Calculated properties

the reaction Ru(CH2CHCH2)2(cod)* → Ru(CH2CHCH2)2* + cod* on Ru(0001) precovered with 10.1 H per nm², 1.59 nm² cell, cod: 1,5-cyclooctadiene by r2SCAN+rVV10//rev-vdW-DF2 (remark: the same calculation in rev-vdW-DF2 missed its lab check on clean surfaces' barriers; the search may have missed a lower arrangement of the layer; DFT didn't follow the whole path) => activation energy from the adsorbed reactant 1.65 eV, E<sub>TS</sub> − E(gas-phase reactant) 0.02 eV
amorphous In-Ga-O with In:Ga = 3:1, O atom (bonded to 3 In; 3.45 Å from the defect) at an O vacancy holding one H (charge -1; as H on metal; the missing O was bonded to 3 In and 1 Ga; nearest metals In at 1.9 Å, In at 2.0 Å, Ga at 2.1 Å, In at 2.7 Å and Ga at 3.7 Å) by HSE06 on r2SCAN geometries (remark: such values missed their lab check; a learned potential made the glass; it may ionize in a larger cell; metals trap two of the electrons, and in HSE06 such forms are almost never as stable as charge +1; the sign means little, as η is near 1) => electric quadrupole coupling constant C_Q of the O-17 nucleus -2.97 MHz
hydroxylated monoclinic ZrO<sub>2</sub>(-111) surface (4.5 bridging OH/nm²), F atom (bonded to Zr of the surface) of intact adsorbed ClF3, coverage 0.75 × 10¹⁴ cm⁻² by PBEsol ΔSCF on r2SCAN+rVV10 geometries (remark: its lab check passed, but had no case like this; at best metastable, as a reacted form is lower) => E<sub>B</sub>(F 1s) (adsorbate-free surface E<sub>vac</sub> = 0, calibrated to one experimental line) 688.86 eV
amorphous 1:2:1 indium-gallium-zinc oxide, In atom (bonded to 6 O at 2.11 to 2.27 Å), defect-free, melt-quenched sample 7 by HSE06 on r2SCAN geometries (remark: such values missed their lab check, which had only other elements; a learned potential made the glass) => QCC C_Q for In-115 -130 MHz
the sixth transition state in the aqueous cleavage of the Ge-N bond of GeF3-NHGe(OH)3 (a cluster model of the oxidised surface of a nitride of Ge) by HF2⁻, 3 further explicit waters, etchant at 1 mol/L, associative path; at this point: Ge-N breaks and H transfer by ωB97M-V/SMD//B3LYP-D4 => IAO atomic charge at the Ge centre 1.91 e, intrinsic atomic orbital (IAO) charge of the departing nitrogen -0.98 e
ZB InP, In interstitial, total spin moment of 0 μB in the +3 charge state and 1 μB in the +2 charge state by DD-r2SCAN => configuration-coordinate difference ΔQ between the q = +3 and q = +2 equilibrium geometries 1.38 amu^½ Å, largest shift in atomic position between the relaxed +3 and +2 charge states 0.06 Å
amorphous 2:1:3 indium-gallium-zinc oxide, O atom (bonded to 2 In, 1 Ga and 1 Zn at 1.84 to 2.36 Å), defect-free, melt-quenched sample 5 by HSE06 on r2SCAN geometries (remark: such values missed their lab check; a learned potential made the glass) => electric quadrupole coupling constant C_Q of the O-17 nucleus 2.38 MHz
hydrogenated amorphous silicon carbide (SiC:H) with 42% H (modelled as Si40C44H60), reaction Si-Si + CH3OH → Si-OCH3 + H-Si of one molecule with one Si-Si bond, at one 2.38 Å bond picked as typical, with the attacked Si bonded to 3 C and 1 Si, and the leaving Si to 3 C and 1 Si at angles of 97°, 109° and 115° to the bond by PBE0-D3(BJ) on r2SCAN+rVV10 geometries (remark: barely checked against measurements; the glass is a bond-switching model; other bonds change too; probably about 0.2 eV too low, to judge by coupled cluster on molecules) => TS energy (relative to the isolated molecule and bare glass) 2.65 eV, E<sub>a</sub> (from the molecule's lowest state next to the bond) 3.29 eV
Mn impurity at the coincidence-matched Ru(0001)/Ta(110) (bcc) heterointerface, A = 0.76 nm² per solute, coincidence lattice of 6:5 surface meshes, azimuthal rotation 19.5°, Ta strained by 0.2% and -1.8% by RPBE (remark: the same calculation in r2SCAN missed its lab check; an idealized interface, with no sites tried inside the Ta; the conductor would break within itself first) => Rice-Wang embrittlement energy per solute atom, signed negative for embrittlers and positive for cohesion enhancers, solute ending up on the Ta fracture surface 0.37 eV
SnSSe (Se-Sn-S from the bottom) on PtSe<sub>2</sub> bilayer with the PtSe<sub>2</sub> layer on AbC and the SnSSe layer on CbA sites, atomic planes listed from the bottom, A/B/C for anions, layers strained to share one in-plane unit cell by optB86b-vdW (remark: not checked against measurements; sensitive to the choice of valence shells) => relative energy ΔE (reference: AbC AcB stacking) 77.91 meV per unit cell, perpendicular distance between facing atomic planes of neighbouring layers 3.639 Å
reaction Al(CH3CH(CH2)CH3)3* → Al(CH3CH(CH2)CH3)2* + CH3CH(CH2)CH3* on Al/Ni-terminated NiAl(110) precovered with 2.4 Me-amd per nm², 1.64 nm² cell, Me-amd: N,N'-dimethylacetamidinate by optB88-vdW//rev-vdW-DF2 (remark: the same calculation in rev-vdW-DF2 missed its lab check on clean surfaces' barriers; it may split as it lands; the layer rearranges into a higher form than its reference, and a lower one may exist) => activation energy from the adsorbed reactant 0.88 eV
(101)-oriented alpha-cristobalite SiO<sub>2</sub> with 4.9 Q3 Si-OH surface sites per nm², band of the bend of OH bonded to Si (mixed with the motion of the slab's own bonds; the lower in wavenumber of 2 such; 2 modes per cell) at the reacting site after the step O-SiMe3* + ZrCl4 → O-ZrCl3* + SiMe3Cl (earlier: SiMe3(NMe2) binds at O-H and loses NMe2 as HNMe2), A<sub>cell</sub> = 1.6 nm² by rev-vdW-DF2 (remark: not checked against measurements; the product may have lower forms; less sure, as it couples to atoms that were held) => infrared intensity I<sub>⊥</sub> (per cell, field perpendicular to the surface plane) 98 km/mol